Computed values

Within r2SCAN+rVV10, an anatase TiO2 supercell of 16 formula units with 1 Zn and 2 Sb substituting for Ti (most stable of the configurations tested, unstressed, C2 space group) (remark: not checked against measurements) is found to have a mean Sb–X distance (X = bonded atom) of 1.964 angstrom, an effective coordination number of Sb of 6, a mean Ti–X distance (X = bonded atom) of 1.947 angstrom, an effective coordination number of Ti of 5.9, a mean Zn–X distance (X = bonded atom) of 2.060 angstrom and an effective coordination number of Zn of 5.8.